Computed values

| crystal | system | theory | remark | core-level C 1s binding-energy shift (relative to C bonded to 3 H and N in gaseous Hf(NMe2)4, a mean over 8 such atoms, after adding the adsorbate-free surface's work function) [eV] | final-state (screening) part of the C 1s shift (relative to C bonded to 3 H and N in gaseous Hf(NMe2)4, a mean over 8 such atoms, after adding the adsorbate-free surface's work function) [eV] |
|---|---|---|---|---|---|
| Al(111) (clean surface) | C atom (in C6H18HfN3; bonded to 3 H and N; one of 6 alike) of the adsorbed product of the step Hf(NMe2)4 → Hf(NMe2)3* + NMe2*, surface coverage 0.91 nm⁻² | r2SCAN ΔSCF on r2SCAN+rVV10 geometries | not checked against measurements; the product may have lower forms; the hole is probably overscreened in this small cell; a charge-transfer final state, so the main line may lie higher | -0.61 | -1.48 |